First-principles data

compound; space group; case; method; remark; result
OsAl; Pm3̄m; Sc diffusion by exchange with a vacancy, on Al's site, paired with a vacancy of Al; DFT (r2SCAN); -; "QTAIM (Bader) net atomic charge of Sc at the saddle point 1.53 e; local magnetic moment on Sc in the transition state 0 Bohr magnetons; transition-state relaxation volume 7.5 Å^3; minimum Sc-Os distance at the transition state 2.67 angstrom; minimum Sc-Al distance at the transition state 2.97 angstrom"
VN; P-6m2; Sc migration by the vacancy mechanism, on V's site, paired with a vacancy of V; DFT (r2SCAN); a structure wasn't relaxed in its final electronic state; "net atomic charge of Sc from Bader analysis, lowest-energy state 1.70 e; magnetic moment of the scandium atom in the minimum-energy configuration 0.05 Bohr magnetons; relaxation volume Ω_rel of the lowest-energy state 3.6 Å^3; d_min(Sc-N) in the lowest-energy configuration 2.09 angstrom; d_min(Sc-V) in the lowest-energy configuration 2.65 angstrom"
Ni₂Si; Pnma; Sc diffusion by exchange with a vacancy, on Ni's site, paired with a vacancy of Ni, axes b < a < c; DFT (r2SCAN); -; "net atomic charge of Sc from Bader analysis, lowest-energy state 1.52 e; magnetic moment of the scandium atom in the minimum-energy configuration 0 Bohr magnetons; relaxation volume Ω_rel of the lowest-energy state 6.1 Å^3; d_min(Sc-Ni) in the lowest-energy configuration 2.59 angstrom; d_min(Sc-Si) in the lowest-energy configuration 2.61 angstrom"
Ni3Si; Pm-3m; Sc migration by the vacancy mechanism, starting from Sc on Ni's site and a vacancy of Ni, whose lowest pair has Sc moved to Si's site; DFT (r2SCAN); -; "QTAIM (Bader) net atomic charge of Sc at the saddle point 1.48 e; local magnetic moment on Sc in the transition state 0 Bohr magnetons; transition-state relaxation volume 9.2 Å^3; minimum Sc-Ni distance at the transition state 2.47 angstrom; minimum Sc-Si distance at the transition state 2.61 angstrom"
excess Sc atom dissolved in fluorosilicate glass (SiOF) at 7% F; -; charge +1, mean over cells; DFT (r2SCAN); "the glass is a bond-switching model; an electronic state is unsure"; "Bader atomic charge of Sc at the TS of the hop 1.68 e; total spin moment at the transition state (TS) of the hop 0.7 Bohr magnetons; distance from Sc to its nearest atom at the transition state of migration 1.89 angstrom; host strain energy at the saddle point of the hop 8.14 eV"
AlN; -; Sc–Ga complex (Sc_Al–Ga_Al), charge 0, atom: Sc with 4 N at 2.04 to 2.07 Å, part of the defect; DFT (r2SCAN); -; ground-state Bader charge of Sc 1.86 e
TaN; P6̄2m; Sc diffusion by exchange with a vacancy, on Ta's site, paired with a vacancy of Ta; DFT (r2SCAN); -; "net atomic charge of Sc from Bader analysis, lowest-energy state 1.72 e; magnetic moment of the scandium atom in the minimum-energy configuration 0 Bohr magnetons; relaxation volume Ω_rel of the lowest-energy state -2.5 Å^3; d_min(Sc-N) in the lowest-energy configuration 2.20 angstrom"
W; Pm-3n; Sc on W's site, the lowest of the inequivalent sites; DFT (r2SCAN); -; "QTAIM atomic charge q(Sc) 1.40 e; μ(Sc) 0 Bohr magnetons; trace of the relaxation volume tensor 2.6 Å^3; minimum Sc-W distance 2.58 angstrom"